Task: estimate the r2SCAN+rVV10 result for cubic antiperovskite Ca3AsN.
Answer: enthalpy of formation -1.3 eV per atom

Task: estimate the r2SCAN result for magnesium cobalt iridium boride (Mg2CoIr5B2) [P4/mbm].
Answer: enthalpy of formation -0.4 eV per atom

Q: What does r2SCAN give for FeGaAl intermetallic [P4/nmm]?
A: The enthalpy of formation is -0.1 eV per atom.

Task: estimate the r2SCAN result for Ba4S3Cl [Cmmm].
Answer: enthalpy of formation -2.4 eV per atom

Q: What does r2SCAN+rVV10 give for lithium magnesium hydride (Li2MgH4) [Pbam]?
A: The enthalpy of formation is -0.4 eV per atom.

Task: estimate the r2SCAN result for zirconium aluminum oxide (Zr3AlO) [Cmcm].
Answer: enthalpy of formation -1.4 eV per atom

Task: estimate the r2SCAN result for Mn2Fe3Al4 intermetallic [I4/mmm] (spin-paired calculation).
Answer: enthalpy of formation 0.0 eV per atom

Task: estimate the r2SCAN result for strontium scandium oxide (SrSc2O) [R-3m].
Answer: enthalpy of formation -1.3 eV per atom